Calculated properties

| crystal | symmetry | functional | incompressibility [GPa] |
|---|---|---|---|
| La3Bi2Ga3O12 (lanthanum bismuth gallium oxide) | Ia-3d, No. 230 | r2SCAN | 135 |
| CuSe2O7 | C2/c | r2SCAN+U+rVV10 | 35 |
| AgLu7Ge4O20 | P1, No. 1 | r2SCAN | 86 |
| Ba2BiAlO6 (barium bismuth aluminum oxide) | R-3m, No. 166 | r2SCAN | 116 |
| Ta3VO (tantalum vanadium oxide) | Cm, No. 8 | r2SCAN | 220 |
| Cu(NO3)2 (cupric nitrate) | Pbca, No. 61 | r2SCAN+U+rVV10 | 41 |
| ZrTe3 | C2/m | r2SCAN+D4 | 32 |
| ZrHf2KC2O2 | R-3m, No. 166 | r2SCAN | 159 |
| Cd3Na14Sb4O20 | P-1, No. 2 | r2SCAN | 82 |
| SnPO4F | C2/c, No. 15 | r2SCAN | 71 |
| ZnWN2 | P63mc | r2SCAN | 269 |
| LuBiO4 (lutetium bismuth oxide) | P4/nbm, No. 125 | r2SCAN+rVV10 | 162 |
| Lu2ZrN3 (lutetium zirconium nitride) | P63/mmc, No. 194 | r2SCAN | 209 |
| NiMoN2 (nickel molybdenum nitride) | P63/mmc, No. 194 | r2SCAN | 285 |
| Tb2Fe2NiSi5 (terbium iron nickel silicide) | Ibam, No. 72 | r2SCAN | 133 |
| Ti8PdAs4Te8 | R3m, No. 160 | r2SCAN | 33 |
| ZrOs2Si2 (zirconium osmium silicide) | I4/mmm, No. 139 | r2SCAN | 222 |
| SnGe7Te8 | R3m, No. 160 | r2SCAN+rVV10 | 36 |
| TaVMo4 | Cmmm | r2SCAN | 249 |
| intermetallic PtBe12 | I4/mmm, No. 139 | r2SCAN | 138 |
| BiFeB2O6 | R-3, No. 148 | r2SCAN+U | 159 |
| V2SiO5 | Fddd, No. 70 | r2SCAN+U | 200 |
| SmPaO4 | Fd-3m | r2SCAN | 201 |
| RaHfN2 (radium hafnium nitride) | P4/nmm, No. 129 | r2SCAN+rVV10 | 108 |
| TiAs (titanium monoarsenide) | P63/mmc, No. 194 | r2SCAN | 127 |
| intermetallic Ta4Co3Au2 | I4/mmm, No. 139 | r2SCAN | 200 |
| VMoC | P21/c | r2SCAN | 284 |
| ZrAl2Si (zirconium aluminum silicide) | Pmma, No. 51 | r2SCAN | 106 |
| WS4 (tungsten sulfide) | C2/c, No. 15 | r2SCAN+rVV10 | 19 |
| VMnP | Pnma | r2SCAN | 180 |
| wurtzite-stannite HgCu2SiSe4 | - | r2SCAN | 66 |
| Be4ZrN4 | C2/c | r2SCAN | 199 |